{"formula": "Ti₃WGeSi₇", "sg": "P2", "case": "neutral V_Si (site 5 of 7), cell size N_atoms = 36", "xc": "DFT-HSE06", "electronic DOS in a window of about ±0.4 eV centered on the Fermi energy [states/eV per atom]": 0.281}